Calculations on Cs2O (space group R-3m) (on the lattice of Rb2O) with SevenNet-0 (machine-learned potential) yield a G_VRH of 5.23 GPa, a Young's modulus (Voigt–Reuss–Hill average) of 14.10 GPa, an elastic constant C11 of 30.58 GPa, an elastic constant C12 of 11.09 GPa, an elastic constant C13 of 9.66 GPa and an elastic constant C33 of 20.46 GPa.

Calculations on MoMn3O6 (space group R-3) with MACE-MPA-0 (machine-learned potential) yield a G_VRH of 45.71 GPa, a Young's modulus (Voigt–Reuss–Hill average) of 122.9 GPa, an elastic constant C11 of 211.5 GPa, an elastic constant C12 of 109.3 GPa, an elastic constant C13 of 97.13 GPa and an elastic constant C33 of 163.7 GPa.

With PET-OMat-S (machine-learned potential), we obtain for Fe2LuSrO5 (space group P4/mmm) a G_VRH of 59.20 GPa, a Young's modulus (Voigt–Reuss–Hill average) of 152.4 GPa, an elastic constant C11 of 233.1 GPa, an elastic constant C12 of 150.8 GPa, an elastic constant C13 of 63.85 GPa and an elastic constant C33 of 136.6 GPa.

Calculations on Ti2ZrN (space group Cmmm) with PET-OMAD-S (machine-learned potential) yield a G_VRH of 57.87 GPa, a Young's modulus (Voigt–Reuss–Hill average) of 149.9 GPa, a Poisson's ratio from the Hill-averaged bulk and shear moduli of 0.295, a v_L (polycrystal) of 5.906 km s⁻¹, an aggregate shear-wave velocity V_S of 3.183 km s⁻¹ and a θ_D from the mean sound velocity of 432.8 K.

Calculations on Sc6RuSe2 (space group P-62m) with SevenNet-0 (machine-learned potential) yield a G_VRH of 23.46 GPa, a Young's modulus (Voigt–Reuss–Hill average) of 64.20 GPa, an elastic constant C11 of 106.1 GPa, an elastic constant C12 of 67.80 GPa, an elastic constant C13 of 62.71 GPa and an elastic constant C33 of 136.7 GPa.

Calculations on Y2CBrCl (space group Cm) (Cm order) with PET-OMAD-S+D3(BJ) (machine-learned potential) yield a G_VRH of 28.28 GPa, a Young's modulus (Voigt–Reuss–Hill average) of 70.57 GPa, a highest Gamma-point phonon wavenumber of the calculated cell of 514.6 cm-1, a ΔE relative to the P1 configuration of -0.004 meV per atom and a Poisson's ratio from the Hill-averaged bulk and shear moduli of 0.248.

Calculations on AgIr8 (space group I4/mmm) with SevenNet-l3i5 (machine-learned potential) yield a G_VRH of 93.00 GPa, a Young's modulus (Voigt–Reuss–Hill average) of 252.5 GPa, an elastic constant C11 of 440.4 GPa, an elastic constant C12 of 196.1 GPa, an elastic constant C13 of 252.4 GPa and an elastic constant C33 of 373.7 GPa.

Calculations on CuCo3O (space group Pm-3m) with PET-OMat-S (machine-learned potential) yield a G_VRH of 24.58 GPa, a Young's modulus (Voigt–Reuss–Hill average) of 67.02 GPa, an elastic constant C11 of 129.6 GPa, an elastic constant C12 of 57.79 GPa, an elastic constant C44 of 18.99 GPa and a Poisson's ratio from the Hill-averaged bulk and shear moduli of 0.363.

Calculations on Rb2CsNbO4 (space group I-42m) with SevenNet-0+D3(BJ) (machine-learned potential) yield a G_VRH of 9.44 GPa, a Young's modulus (Voigt–Reuss–Hill average) of 25.85 GPa, an elastic constant C11 of 51.66 GPa, an elastic constant C12 of 25.10 GPa, an elastic constant C13 of 28.66 GPa and an elastic constant C33 of 33.96 GPa.

Calculations on Al2Ni5U (space group I4/mmm) with MACE-MPA-0 (machine-learned potential) yield a G_VRH of 38.27 GPa, a Young's modulus (Voigt–Reuss–Hill average) of 106.0 GPa, an elastic constant C11 of 229.3 GPa, an elastic constant C12 of 78.78 GPa, an elastic constant C13 of 141.8 GPa and an elastic constant C33 of 197.8 GPa.

With MACE-MPA-0 (machine-learned potential), we obtain for Pb4Ni3 (space group C2/m) a G_VRH of 25.17 GPa, a Young's modulus (Voigt–Reuss–Hill average) of 67.37 GPa, a Poisson's ratio from the Hill-averaged bulk and shear moduli of 0.339, a v_L (polycrystal) of 2.997 km s⁻¹, an aggregate shear-wave velocity V_S of 1.481 km s⁻¹ and a θ_D from the mean sound velocity of 180.0 K.

Calculations on Al3Ti2W (space group Amm2) with PET-OMat-S (machine-learned potential) yield a G_VRH of 53.54 GPa, a Young's modulus (Voigt–Reuss–Hill average) of 141.8 GPa, a Poisson's ratio from the Hill-averaged bulk and shear moduli of 0.324, a v_L (polycrystal) of 5.713 km s⁻¹, an aggregate shear-wave velocity V_S of 2.917 km s⁻¹ and a θ_D from the mean sound velocity of 387.3 K.

With PET-OMat-S (machine-learned potential), we obtain for SnTe3 (space group P4/nmm) a G_VRH of 11.92 GPa, a Young's modulus (Voigt–Reuss–Hill average) of 32.78 GPa, an elastic constant C11 of 64.71 GPa, an elastic constant C12 of 46.03 GPa, an elastic constant C13 of 25.58 GPa and an elastic constant C33 of 70.28 GPa.

With PET-OMAD-S (machine-learned potential), we obtain for Cu2SiS2Te (space group Imm2) (on the lattice of Cu2GeS2Te) a G_VRH of 32.39 GPa, a Young's modulus (Voigt–Reuss–Hill average) of 83.00 GPa, a Poisson's ratio from the Hill-averaged bulk and shear moduli of 0.281, a v_L (polycrystal) of 4.748 km s⁻¹, an aggregate shear-wave velocity V_S of 2.619 km s⁻¹ and a θ_D from the mean sound velocity of 318.4 K.

Calculations on SnIn2ZnN4 (space group Pm) with SOGGA11 yield a G_VRH of 48.77 GPa, a Young's modulus (Voigt–Reuss–Hill average) of 130.4 GPa, a Poisson's ratio from the Hill-averaged bulk and shear moduli of 0.337, a v_L (polycrystal) of 5.450 km s⁻¹, an aggregate shear-wave velocity V_S of 2.706 km s⁻¹ and a θ_D from the mean sound velocity of 369.6 K.

With DFT-r2SCAN, we obtain for MnCaF6 (space group R-3) a G_VRH of 18.39 GPa, a Young's modulus (Voigt–Reuss–Hill average) of 42.28 GPa, an elastic constant C11 of 40.66 GPa, an elastic constant C12 of -4.38 GPa, an elastic constant C13 of 17.83 GPa and an elastic constant C33 of 54.80 GPa.

Calculations on LuSc5Se4P4 (space group P-1) with MACE-MPA-0 (machine-learned potential) yield a G_VRH of 34.74 GPa, a Young's modulus (Voigt–Reuss–Hill average) of 84.53 GPa, a Poisson's ratio from the Hill-averaged bulk and shear moduli of 0.217, a v_L (polycrystal) of 4.685 km s⁻¹, an aggregate shear-wave velocity V_S of 2.818 km s⁻¹ and a θ_D from the mean sound velocity of 327.4 K.

Calculations on TeSe (space group P1) with DFT-r2SCAN (remark: doubtful: it relaxed to a cell whose proportions differ from the given one's by over 8%) yield a G_VRH of 9.68 GPa, a Young's modulus (Voigt–Reuss–Hill average) of 24.09 GPa, a Poisson's ratio from the Hill-averaged bulk and shear moduli of 0.244, a v_L (polycrystal) of 2.313 km s⁻¹ and an aggregate shear-wave velocity V_S of 1.347 km s⁻¹.

With PET-OMat-S (machine-learned potential), we obtain for RuCo3Ni2 (space group Amm2) a G_VRH of 96.41 GPa, a Young's modulus (Voigt–Reuss–Hill average) of 245.6 GPa, a Poisson's ratio from the Hill-averaged bulk and shear moduli of 0.274, a v_L (polycrystal) of 5.664 km s⁻¹, an aggregate shear-wave velocity V_S of 3.162 km s⁻¹ and a θ_D from the mean sound velocity of 466.4 K.

Calculations on Mo3GaC2 (space group P63/mmc) with PET-OMat-S (machine-learned potential) yield a G_VRH of 100.7 GPa, a Young's modulus (Voigt–Reuss–Hill average) of 258.8 GPa, an elastic constant C11 of 314.0 GPa, an elastic constant C12 of 112.0 GPa, an elastic constant C13 of 162.6 GPa and an elastic constant C33 of 304.0 GPa.

With PET-OMat-S (machine-learned potential), we obtain for NiPt6Co2Fe3 (space group Amm2) a G_VRH of 123.2 GPa, a Young's modulus (Voigt–Reuss–Hill average) of 272.1 GPa, a Poisson's ratio from the Hill-averaged bulk and shear moduli of 0.105, a v_L (polycrystal) of 4.183 km s⁻¹, an aggregate shear-wave velocity V_S of 2.780 km s⁻¹ and a θ_D from the mean sound velocity of 383.5 K.

Calculations on BiSF (space group P63mc) (on the lattice of BiSeF) with optB88-vdW yield a G_VRH of 10.65 GPa, a Young's modulus (Voigt–Reuss–Hill average) of 27.14 GPa, an elastic constant C11 of 80.41 GPa, an elastic constant C12 of 26.71 GPa and an elastic constant C13 of 17.48 GPa.

Calculations on Sc5C3N (space group P63mc) with DFT-PBEsol yield a G_VRH of 34.31 GPa, a Young's modulus (Voigt–Reuss–Hill average) of 94.30 GPa, an elastic constant C11 of 172.4 GPa, an elastic constant C12 of 118.1 GPa, an elastic constant C13 of 91.23 GPa and an elastic constant C33 of 180.4 GPa.

Calculations on AlTa2 (space group I4/mmm) with PET-OMat-S (machine-learned potential) yield a G_VRH of 70.66 GPa, a Young's modulus (Voigt–Reuss–Hill average) of 185.4 GPa, an elastic constant C11 of 220.8 GPa, an elastic constant C12 of 173.8 GPa, an elastic constant C13 of 98.77 GPa and an elastic constant C33 of 292.9 GPa.

With rVV10, we obtain for C18H4I4N4S4 (space group P-1) a G_VRH of 7.36 GPa, a Young's modulus (Voigt–Reuss–Hill average) of 19.35 GPa and a Poisson's ratio from the Hill-averaged bulk and shear moduli of 0.315.

With MACE-MPA-0 (machine-learned potential), we obtain for CsLaTa2O6 (space group Fm-3m) a G_VRH of 63.82 GPa, a Young's modulus (Voigt–Reuss–Hill average) of 171.1 GPa, an elastic constant C11 of 330.2 GPa, an elastic constant C12 of 103.6 GPa, an elastic constant C44 of 42.60 GPa and a Poisson's ratio from the Hill-averaged bulk and shear moduli of 0.341.

Calculations on MoRe4Ta2 (space group C2/m) with MACE-MPA-0 (machine-learned potential) yield a G_VRH of 115.4 GPa, a Young's modulus (Voigt–Reuss–Hill average) of 309.8 GPa, a Poisson's ratio from the Hill-averaged bulk and shear moduli of 0.342, a v_L (polycrystal) of 5.173 km s⁻¹, an aggregate shear-wave velocity V_S of 2.536 km s⁻¹ and a θ_D from the mean sound velocity of 337.2 K.

Calculations on C7H5P (space group Pc) with r²SCAN+D3(BJ) yield a G_VRH of 3.60 GPa, a Young's modulus (Voigt–Reuss–Hill average) of 9.37 GPa and a Poisson's ratio from the Hill-averaged bulk and shear moduli of 0.300.

With GFN1-xTB (tight binding), we obtain for NiRh8 (space group I4/mmm) a G_VRH of 59.02 GPa, a Young's modulus (Voigt–Reuss–Hill average) of 158.9 GPa, an elastic constant C11 of 252.8 GPa, an elastic constant C12 of 130.2 GPa, an elastic constant C13 of 134.1 GPa and an elastic constant C33 of 250.7 GPa.

Calculations on Cs2PdF6 (space group Fm-3m) (on the lattice of Fr2PdF6) with DFT-PBEsol yield a G_VRH of 6.31 GPa, a Young's modulus (Voigt–Reuss–Hill average) of 16.20 GPa, an elastic constant C11 of 21.48 GPa, an elastic constant C12 of 7.96 GPa and an elastic constant C44 of 6.03 GPa.

With PET-OMat-S (machine-learned potential), we obtain for Y8C2BiPb3 (space group Amm2) a G_VRH of 35.11 GPa, a Young's modulus (Voigt–Reuss–Hill average) of 88.95 GPa, a Poisson's ratio from the Hill-averaged bulk and shear moduli of 0.267, a v_L (polycrystal) of 3.985 km s⁻¹, an aggregate shear-wave velocity V_S of 2.248 km s⁻¹ and a θ_D from the mean sound velocity of 249.0 K.

Calculations on TlOI (space group Pmmn) with r²SCAN+D3(BJ) yield a G_VRH of 13.24 GPa, a Young's modulus (Voigt–Reuss–Hill average) of 34.78 GPa and a Poisson's ratio from the Hill-averaged bulk and shear moduli of 0.314.